Computed values

Formula; Space group; Case; Functional; Remark; Surface energy [J/m2]
Sc3Co4Pd2In2Sn; Immm; (100) surface; r2SCAN+rVV10; -; 1.74
ordered InTe0.5Se0.5; P-6m2; (10-13) surface; r2SCAN+rVV10; -; 0.52
BaSb2Te4; Pnma; (100) surface; DFT-r2SCAN; -; 0.27
Li6SbOF; F-43m; (210) surface; r2SCAN+rVV10; -; 0.51
ZrNbN2; R-3m; (10-14) surface; DFT-r2SCAN; -; 1.38
CrRu3O8; Cmmm; (100) surface; DFT-r2SCAN; -; 1.10
Co3Ni4Cu; R-3m; (01-15) surface; DFT-r2SCAN; -; 2.28
La2TiVO6; C2/m; (111) surface; DFT-r2SCAN; -; 1.25
CsNi4As7; R-3; (10-14) surface, nonmagnetic calculation; DFT-r2SCAN; perhaps lowered by a distortion; 0.04
Mn2TlAs2; I4/mmm; (001) surface; DFT-r2SCAN; -; 0.23
Fe4Co3Ni; Im-3m; (110) surface; DFT-r2SCAN; -; 2.40
Fe2P-type barium chloride; -; (10-10) surface; r2SCAN+rVV10; -; 0.43
tetragonal Heusler Rh2FeSb; -; (112) surface; DFT-r2SCAN; -; 1.10
Ba2Sr3Si7; P-62m; (30-32) surface; DFT-r2SCAN; -; 0.66
Ru4O9; C2/c; (31-1) surface; DFT-r2SCAN; -; 1.13
Zr9CoPd8CuPb9; I-4m2; (101) surface; DFT-r2SCAN; -; 1.55
Ca7Ni13; P-6m2; (10-11) surface; DFT-r2SCAN; -; 1.18
ordered Hg0.75Cd0.25O; R-3m; (11-20) surface; r2SCAN+rVV10; -; 0.58
La2MoO6; I-42m; (101) surface; DFT-r2SCAN; -; 0.65
LaFeO3; Cmcm; (010) surface; DFT-r2SCAN; -; 0.88
Li5MgMn2N3S; Pc; (010) surface; DFT-r2SCAN; -; 1.13
TiCrGe; P-62m; (20-21) surface; DFT-PBEsol; -; 2.21
Li3La2V4O12; Cmmm; (001) surface; DFT-r2SCAN; -; 1.00
NaBaCr2F9; P21/c; (010) surface; r2SCAN+U; -; 0.55